Compound, Symmetry, Theory, Remark, Result
orthorhombic Cd6PtAg, "Amm2, No. 38", DFT (PBEsol), doubtful: it relaxed to a cell whose proportions differ from the given one's by over 8%, bulk modulus 88 GPa
tetragonal Mg3NiPd2, "P4/mmm, No. 123", HSE06 hybrid DFT, -, V/N 15.1 Å^3/atom